Compound	Symmetry	Theory	Formation energy [eV/atom]
CaAgAsO4	Pnma, no. 62	DFT-HSE06	-1.74